Sc2ZrNiCu2AlGa2 (Amm2) by HSE06 → formation energy -0.6 eV per atom